Calculated properties

crystal; symmetry; method; hyperbolic bandwidth [eV]; mean interband ε″ (800–2500 nm)
tetragonal ScAl2Ge; P4/mmm; r²SCAN; 0.00; 56
Ni2In-type MnNiGa; -; r²SCAN; 0.00; 13
orthorhombic Pt5Al2Ge; Pbam; r²SCAN; 0.00; 34
monoclinic Y4Rh2Zn5; P2/m; r²SCAN; 0.00; 41